Simulation summary

crystal; system; method; remark; thermochemical threshold energy at 0 K [eV]
gas-phase dissociative electron attachment e⁻ + Mg(tBu)2 → Mg(tBu)⁻ + tBu; -; B2GP-PLYP-D3(BJ)//ωB97X-D3(BJ); not checked against measurements; 0.99
gas-phase dissociative electron attachment e⁻ + Ti(CH2tBu)Cl3 → TiCl3⁻ + CH2tBu; -; ωB97M-V//ωB97X-D3(BJ); not checked against measurements; -0.15
the gas-phase dissociative electron attachment e⁻ + ZnMe(SiCl3) → ZnMe + SiCl3⁻; -; CCSD(T)//ωB97X-D3(BJ); not checked against measurements; 0.28
gas-phase dissociative electron attachment e⁻ + NbF4(NEtMe) → NbF3(NEtMe) + F⁻; -; ωB97M-V//ωB97X-D3(BJ); not checked against measurements; 1.87
heterolytic Cl⁻ loss from the isolated WCl5(pyridine) complex under electron impact, yielding WCl4(pyridine)⁺ with the electron scattered; py: pyridine; r2SCAN-D4//ωB97X-D3(BJ); not checked against measurements; 6.49
the gas-phase dissociative electron attachment e⁻ + Zn(dmp)2 → Zn(dmp)⁻ (rearranged) + dmp; dmp: 3-dimethylaminopropyl; r2SCAN-D4//ωB97X-D3(BJ); not checked against measurements; 2.66
gas-phase dissociative electron attachment e⁻ + LaH(tBu)2 → LaH(tBu) + tBu⁻; -; r2SCAN-D4//ωB97X-D3(BJ); not checked against measurements; 2.42
gas-phase ion-pair formation e⁻ + Zr(MeCp)(OMe) → Zr(OMe)⁺ + MeCp⁻ + e⁻; -; CCSD(T)//ωB97X-D3(BJ); not checked against measurements; 8.89
the gas-phase dissociative electron attachment e⁻ + TePh2 → TePh + Ph⁻; -; r2SCAN-D4//ωB97X-D3(BJ); not checked against measurements; 1.61
gas-phase dissociative ionization e⁻ + BMe2(NiPr2) → BMe2⁺ + NiPr2 + 2 e⁻; -; B2GP-PLYP-D3(BJ)//ωB97X-D3(BJ); not checked against measurements; 11.05
gas-phase dissociative electron attachment e⁻ + Co(NMe2)2 → Co(NMe2) + NMe2⁻; -; CCSD(T)//ωB97X-D3(BJ); "not checked against measurements; a ground state's spin is unsure"; 2.64
gas-phase dissociative ionization e⁻ + MoEtCl4 → MoEtCl3⁺ (rearranged) + Cl + 2 e⁻; -; CCSD(T)//ωB97X-D3(BJ); "not checked against measurements; some of this molecule's thresholds have a large triples correction"; 10.34
gas-phase dissociative ionization e⁻ + MgCp(NEt2) → MgCp⁺ + NEt2 + 2 e⁻; -; ωB97M-V//ωB97X-D3(BJ); not checked against measurements; 9.54
gas-phase dissociative electron attachment e⁻ + CrCp(NH2) → CrCp + NH2⁻; -; ωB97M-V//ωB97X-D3(BJ); not checked against measurements; 3.02
gas-phase ion-pair formation e⁻ + BMe2(NHtBu) → BMe2⁻ + NHtBu⁺ (rearranged) + e⁻; -; CCSD(T)//ωB97X-D3(BJ); not checked against measurements; 10.41
gas-phase ion-pair formation e⁻ + SiCl3(hmds) → SiCl2(hmds)⁺ (rearranged) + Cl⁻ + e⁻; hmds: bis(trimethylsilyl)amido; PBE0-D3(BJ)//ωB97X-D3(BJ); not checked against measurements; 6.52
gas-phase dissociative electron attachment e⁻ + Cu(OH)(iPr-amd) → Cu(OH) + iPr-amd⁻; iPr-amd: N,N'-diisopropylacetamidinato; ωB97M-V//ωB97X-D3(BJ); not checked against measurements; 0.87
gas-phase dissociative electron attachment e⁻ + MgCp(vinyl) → Mg(vinyl)⁻ + Cp; -; ωB97M-V//ωB97X-D3(BJ); not checked against measurements; 2.67
the gas-phase dissociative ionization e⁻ + LaCp2(SiH3) → LaCp(SiH3)⁺ (rearranged) + Cp + 2 e⁻; -; ωB97M-V//ωB97X-D3(BJ); not checked against measurements; 9.31
gas-phase dissociative ionization e⁻ + LaEt2(NH2) → LaEt(NH2) + C2H5⁺ + 2 e⁻; -; CCSD(T)//ωB97X-D3(BJ); not checked against measurements; 10.65
gas-phase dissociative electron attachment e⁻ + Y(NH2)(NMe2)2 → Y(NH2)(NMe2)⁻ + NMe2; -; B2GP-PLYP-D3(BJ)//ωB97X-D3(BJ); not checked against measurements; 2.88
gas-phase ion-pair formation e⁻ + TiCl3(OEt) → TiCl3⁻ + OEt⁺ (rearranged) + e⁻; -; CCSD(T)//ωB97X-D3(BJ); "not checked against measurements; some of this molecule's thresholds have a large triples correction"; 8.72
gas-phase dissociative ionization e⁻ + Co(vtms)(CO)(NO) → Co(vtms)(CO) + NO⁺ + 2 e⁻; vtms: vinyltrimethylsilane; B2GP-PLYP-D3(BJ)//ωB97X-D3(BJ); "not checked against measurements; spin-contaminated; an electronic state is unsure"; 11.35
gas-phase dissociative ionization e⁻ + MoCl4(thf)2 → MoCl4(thf) + THF⁺ + 2 e⁻; thf: tetrahydrofuran; PBE0-D3(BJ)//ωB97X-D3(BJ); not checked against measurements; 9.77
the gas-phase dissociative ionization e⁻ + BH(iPr)2 → B(iPr)2⁺ + H + 2 e⁻; -; CCSD(T)//ωB97X-D3(BJ); not checked against measurements; 10.18
the gas-phase ion-pair formation e⁻ + Ti(CH2tBu)Cl3 → TiCl3⁻ + CH2tBu⁺ (rearranged) + e⁻; -; ωB97M-V//ωB97X-D3(BJ); not checked against measurements; 6.22
gas-phase ion-pair formation e⁻ + BMe3(PMe3) → BMe2(PMe3)⁺ + CH3⁻ + e⁻; -; CCSD(T)//ωB97X-D3(BJ); not checked against measurements; 8.39
gas-phase dissociative ionization e⁻ + SnMe3(NiPr2) → SnMe2(NiPr2) + CH3⁺ + 2 e⁻; -; PBE0-D3(BJ)//ωB97X-D3(BJ); not checked against measurements; 12.70
gas-phase dissociative electron attachment e⁻ + SiF3(OSiMe3) → SiF2(OSiMe3) + F⁻; -; CCSD(T)//ωB97X-D3(BJ); not checked against measurements; 3.78
the gas-phase dissociative ionization e⁻ + AsCl2(OiPr) → AsCl2 + OiPr⁺ (rearranged) + 2 e⁻; -; CCSD(T)//ωB97X-D3(BJ); not checked against measurements; 9.05
gas-phase ion-pair formation e⁻ + ZrCl(NMe2)2 → ZrCl(NMe2)⁻ + NMe2⁺ (rearranged) + e⁻; -; ωB97M-V//ωB97X-D3(BJ); not checked against measurements; 8.86
gas-phase dissociative ionization e⁻ + LaCl3(SMe2) → LaCl3⁺ + Me2S + 2 e⁻; -; CCSD(T)//ωB97X-D3(BJ); not checked against measurements; 11.28